Calculated properties

Hf3NbO8 (Amm2) was studied in WC (remark: doubtful), where its near-Fermi-level density of states (DOS, window half-width ≈ 0.4 eV) equals 0.304 states/eV per atom.

gamma-Ag5Zn8 (under uniaxial strain of +1.5% in the [111] direction) was studied in DFT-PBEsol (remark: doubtful), where its near-Fermi-level density of states (DOS, window half-width ≈ 0.4 eV) equals 0.194 states/eV per atom and its elastic strain energy equals 0.703 meV per atom.

YScTa2Ga4As4 (C222) (-1% uniaxial strain along [100]) was studied in DFT-PBEsol, where its near-Fermi-level density of states (DOS, window half-width ≈ 0.4 eV) equals 0.426 states/eV per atom, its elastic strain energy equals 1.207 meV per atom and its tension-positive uniaxial stress equals -2.269 GPa.

ordered Si3.5Ge0.5C3 (R3m) was studied in GFN1-xTB (tight binding) (remark: doubtful: the k-mesh, or the interpolation on it, may be too coarse), where its near-Fermi-level density of states (DOS, window half-width ≈ 0.4 eV) equals 0.172 states/eV per atom.

Within DFT (r2SCAN), ZrTaTi6Si8 (Pmm2) (at 8 gigapascals) is found to have a near-Fermi-level density of states (DOS, window half-width ≈ 0.4 eV) of 0.516 states/eV per atom.

Ti3Mo3Co7 (R3m) (+1.5% biaxial strain parallel to (11-20)) was studied in DFT (LDA), where its near-Fermi-level density of states (DOS, window half-width ≈ 0.4 eV) equals 1.426 states/eV per atom.

MoReS3Se (Pm) was studied in DFT-PBE, where its near-Fermi-level density of states (DOS, window half-width ≈ 0.4 eV) equals 0.412 states/eV per atom.

MgTi4O8 (R-3m) was studied in DFT-PBE, where its near-Fermi-level density of states (DOS, window half-width ≈ 0.4 eV) equals 0.337 states/eV per atom.

Within DFT-PBE, Nb2CN (C2/m) (under uniaxial strain of +1.5% in the [100] direction) is found to have a near-Fermi-level density of states (DOS, window half-width ≈ 0.4 eV) of 0.371 states/eV per atom, an elastic strain energy of 3.526 meV per atom and a tension-positive uniaxial stress of 6.744 GPa.

Within DFT (r2SCAN), TaRuSi (Ima2) (+1% biaxial strain parallel to (001)) is found to have a near-Fermi-level density of states (DOS, window half-width ≈ 0.4 eV) of 0.651 states/eV per atom, an elastic strain energy of 3.360 meV per atom and a ⟨σ∥⟩ (tension positive) of 3.747 GPa.

NiMn (Amm2) (at 15 gigapascals) was studied in DFT-PBE, where its near-Fermi-level density of states (DOS, window half-width ≈ 0.4 eV) equals 1.252 states/eV per atom and its maximum local spin moment equals 1.572 Bohr magnetons.

Within DFT (LDA), TaNbCN (Cm) is found to have a near-Fermi-level density of states (DOS, window half-width ≈ 0.4 eV) of 0.383 states/eV per atom.